DFT results

PET-OMat-S (machine-learned potential) gives CoAuCu (P3m1) a volume of 13.9 Å³ per atom.
MACE-MPA-0 (machine-learned potential) predicts that ScIn2Al3N6 (P3m1) has a volume of 13.0 Å³ per atom.
MACE-MPA-0 (machine-learned potential) predicts that RuCu (C2/m) has a volume of 13.0 Å³ per atom.
PBE+D4 gives GaAl2Sb2As (P3m1) a volume of 27.1 Å³ per atom.